First-principles data

At the Meep, on r2SCAN level, Ti3Cu3O [Fd-3m] shows a dense-line contrast of the mask of 93.0 % and a reticle-induced offset in best focus between two pitches of 13.0 nm.

At the Meep, on r2SCAN+rVV10 level, AgYSb [F-43m] shows a dense-line contrast of the mask of 93.2 % and a reticle-induced offset in best focus between two pitches of 12.5 nm.

At the Meep, on r2SCAN level, C49 TiSi2 [Cmcm] shows a dense-line contrast of the mask of 90.9 % and a reticle-induced offset in best focus between two pitches of 8.0 nm.

According to Meep, on r2SCAN, La3Pt8Ga3 [C2/m] has a dense-line contrast of the mask of 95.4 % and a reticle-induced offset in best focus between two pitches of 7.7 nm.

At the Meep, on r2SCAN+rVV10 level, NaCl-type thorium monoantimonide shows a dense-line contrast of the mask of 90.2 % and a reticle-induced offset in best focus between two pitches of 12.2 nm.

At the Meep, on r2SCAN level, CuCo8Zr3 [R3m] shows a dense-line contrast of the mask of 92.5 % and a reticle-induced offset in best focus between two pitches of 12.1 nm.

At the Meep, on r2SCAN level, IrBa2O3 [Immm] shows a dense-line contrast of the mask of 100 % and a reticle-induced offset in best focus between two pitches of 13.9 nm.

At the Meep, on r2SCAN level, Ga2Ir2Y [P4/nmm] shows a dense-line contrast of the mask of 95.5 % and a reticle-induced offset in best focus between two pitches of 6.7 nm.

At the Meep, on r2SCAN level, Co2Fe5 [R-3m] shows a dense-line contrast of the mask of 94.1 % and a reticle-induced offset in best focus between two pitches of 15.5 nm.

According to Meep, on r2SCAN, rutile ruthenium oxide has a dense-line contrast of the mask of 99.8 % and a reticle-induced offset in best focus between two pitches of 8.0 nm.

At the Meep, on r2SCAN level, RhNi3Pr2 [R-3m] shows a dense-line contrast of the mask of 92.6 % and a reticle-induced offset in best focus between two pitches of 14.0 nm.

At the Meep, on r2SCAN level, SnSmLi [P63mc] shows a dense-line contrast of the mask of 92.6 % and a reticle-induced offset in best focus between two pitches of 15.8 nm.

At the Meep, on r2SCAN level, SnPb3 [P-4m2] shows a dense-line contrast of the mask of 94.1 % and a reticle-induced offset in best focus between two pitches of 18.0 nm.

At the Meep, on r2SCAN+rVV10 level, SnAu2Pd5 [I4/mmm] shows a dense-line contrast of the mask of 96.7 % and a reticle-induced offset in best focus between two pitches of 7.5 nm.

According to Meep, on r2SCAN, Ir2Co5 [C2/m] has a dense-line contrast of the mask of 94.1 % and a reticle-induced offset in best focus between two pitches of 11.3 nm.

At the Meep, on r2SCAN level, C15 Zn2Mg [Fd-3m] shows a dense-line contrast of the mask of 95.3 % and a reticle-induced offset in best focus between two pitches of 20.8 nm.

According to Meep, on r2SCAN+rVV10, Sn2ZnHgSb4 [I-4] has a dense-line contrast of the mask of 92.8 % and a reticle-induced offset in best focus between two pitches of 15.1 nm.

At the Meep, on r2SCAN level, NpIn3 [Pm-3m] shows a dense-line contrast of the mask of 92.4 % and a reticle-induced offset in best focus between two pitches of 14.0 nm.

According to Meep, on r2SCAN, HgScLa [P4/nmm] has a dense-line contrast of the mask of 94.2 % and a reticle-induced offset in best focus between two pitches of 9.6 nm.

At the Meep, on r2SCAN level, WTi3 [P21/m] shows a dense-line contrast of the mask of 92.6 % and a reticle-induced offset in best focus between two pitches of 14.8 nm.

At the Meep, on r2SCAN level, Rh2Sc3Y2 [C2/m] shows a dense-line contrast of the mask of 94.0 % and a reticle-induced offset in best focus between two pitches of 11.0 nm.

According to Meep, on r2SCAN, NdAlGe [I41md] has a dense-line contrast of the mask of 92.3 % and a reticle-induced offset in best focus between two pitches of 12.2 nm.

At the Meep, on r2SCAN level, Fe2NbB4 [Immm] shows a dense-line contrast of the mask of 96.5 % and a reticle-induced offset in best focus between two pitches of 5.0 nm.

According to Meep, on r2SCAN, Fe13Co2 [C2/m] has a dense-line contrast of the mask of 94.3 % and a reticle-induced offset in best focus between two pitches of 16.1 nm.

At the Meep, on r2SCAN level, Sc4CaO6 [Cmcm] shows a dense-line contrast of the mask of 99.9 % and a reticle-induced offset in best focus between two pitches of 13.3 nm.

At the Meep, on r2SCAN level, perovskite strontium molybdenum trioxide [Pm-3m] shows a dense-line contrast of the mask of 100 % and a reticle-induced offset in best focus between two pitches of 13.3 nm.

According to Meep, on r2SCAN, Rh4Mg3Sc [R-3m] has a dense-line contrast of the mask of 94.0 % and a reticle-induced offset in best focus between two pitches of 12.6 nm.

According to Meep, on r2SCAN, Sn2Pr2Ca [P4/mbm] has a dense-line contrast of the mask of 93.0 % and a reticle-induced offset in best focus between two pitches of 14.0 nm.

At the Meep, on r2SCAN level, In5Gd2 [Cmmm] shows a dense-line contrast of the mask of 92.8 % and a reticle-induced offset in best focus between two pitches of 15.6 nm.

According to Meep, on r2SCAN, Zr2Hf2C3O [R-3m] has a dense-line contrast of the mask of 98.9 % and a reticle-induced offset in best focus between two pitches of 6.2 nm.

At the Meep, on r2SCAN level, Co2MnNa2 [Immm] shows a dense-line contrast of the mask of 95.3 % and a reticle-induced offset in best focus between two pitches of 19.0 nm.

At the Meep, on r2SCAN level, BaRhBi [Pnma] shows a dense-line contrast of the mask of 94.1 % and a reticle-induced offset in best focus between two pitches of 8.6 nm.